Simulation summary

Task: estimate the DFT-r2SCAN result for In$_{4}$Sn$_{3}$ [P2$_{1}$/m].
Answer: number of electrons in occupied 5s states per In atom 1.3, centre of gravity of the occupied In 5s states with respect to the Fermi energy -4.85 eV, number of electrons in occupied 5p states per In atom 1.8, centre of gravity of the occupied In 5p states with respect to the Fermi energy -3.38 eV, number of electrons in occupied 5s states per Sn atom 1.5 and centre of gravity of the occupied Sn 5s states with respect to the Fermi energy -6.77 eV

Q: What does r2SCAN+U give for KNiH$_{9}$C$_{2}$O$_{10}$ [P-1]?
A: The elastic tensor component C$_{44}$ is 27.7 GPa, the elastic tensor component C$_{55}$ is 23.5 GPa, the elastic tensor component C$_{66}$ is 20.5 GPa, the elastic tensor component C$_{14}$ is 4.3 GPa, the elastic tensor component C$_{15}$ is 7.7 GPa and the elastic tensor component C$_{16}$ is 0.8 GPa.